{"formula": "amorphous InGaO_x (In/Ga = 2/1)", "case": "In atom (bonded to 6 O; 2.98 Å from the defect) at interstitial H (charge +1; as a hydroxyl; nearest metals In at 2.5 Å, In at 2.6 Å, Ga at 2.6 Å, In at 3.0 Å and In at 3.3 Å)", "xc": "DFT-r2SCAN", "remark": "not checked against measurements; a learned potential made the glass; without the cell's charged background, about 0.2 eV higher per unit of positive charge; with the core hole its sign may differ", "In 1s binding energy shift without final-state effects, relative to the In average in the defect-free film [eV]": 0.21, "initial-state In 1s core-level binding energy shift relative to the same atom in the defect-free structure [eV]": 0.07}
{"formula": "amorphous In-Ga-Zn oxide (In:Ga:Zn = 3:1:1)", "case": "In atom (bonded to 5 O; to 6 O without the defect; 2.47 Å from the defect) at an O vacancy (charge +2; the missing O was bonded to 3 In and 1 Zn; nearest metals In at 2.5 Å, In at 2.6 Å, Zn at 2.7 Å, In at 2.9 Å and In at 3.4 Å)", "xc": "DFT-r2SCAN", "remark": "not checked against measurements; a learned potential made the glass; without the cell's charged background, about 0.2 eV higher per unit of positive charge; with the core hole its sign may differ", "In 1s binding energy shift without final-state effects, relative to the In average in the defect-free film [eV]": 0.61, "initial-state In 1s core-level binding energy shift relative to the same atom in the defect-free structure [eV]": 0.44}
{"formula": "amorphous InZnO_x (In/Zn = 2/1)", "case": "In atom (bonded to 6 O; to 5 O without the defect; 2.85 Å from the defect) at interstitial H (charge +1; as a hydroxyl; nearest metals In at 2.6 Å, In at 2.6 Å, In at 2.9 Å, In at 3.4 Å and In at 3.5 Å)", "xc": "DFT-r2SCAN", "remark": "not checked against measurements; a learned potential made the glass; without the cell's charged background, about 0.2 eV higher per unit of positive charge; with the core hole its sign may differ", "In 1s binding energy shift without final-state effects, relative to the In average in the defect-free film [eV]": 0.17, "initial-state In 1s core-level binding energy shift relative to the same atom in the defect-free structure [eV]": 0.26}
{"formula": "non-crystalline In–Ga–Zn oxide with [In]:[Ga]:[Zn] = 3:2:1", "case": "In atom (neighbours O at 2.05, 2.11, 2.13, 2.13 and 2.64 Å; nearest metal In at 3.21 Å; 2.4 Å from the defect) at an O vacancy (charge +2; the missing O was bonded to 2 In, 1 Ga and 1 Zn; nearest metals In at 2.4 Å, In at 2.5 Å, Ga at 2.6 Å, Zn at 2.9 Å and Zn at 3.0 Å)", "xc": "DFT-r2SCAN", "remark": "not checked against measurements; a learned potential made the glass; without the cell's charged background, about 0.2 eV higher per unit of positive charge; with the core hole its sign may differ", "In 1s binding energy shift without final-state effects, relative to the In average in the defect-free film [eV]": 0.49, "initial-state In 1s core-level binding energy shift relative to the same atom in the defect-free structure [eV]": 0.33}
{"formula": "amorphous InZnO_x (In/Zn = 5/1)", "case": "In atom (bonded to 5 O; 3.99 Å from the defect) at interstitial H (charge -1; as H on metal; nearest metals In at 1.9 Å, In at 2.0 Å, In at 2.9 Å, Zn at 3.1 Å and Zn at 3.4 Å)", "xc": "DFT-r2SCAN", "remark": "not checked against measurements; a learned potential made the glass; usually not the lowest form at this charge; without the cell's charged background, about 0.2 eV higher per unit of positive charge; with the core hole its sign may differ", "In 1s binding energy shift without final-state effects, relative to the In average in the defect-free film [eV]": 0.30, "initial-state In 1s core-level binding energy shift relative to the same atom in the defect-free structure [eV]": 0.07}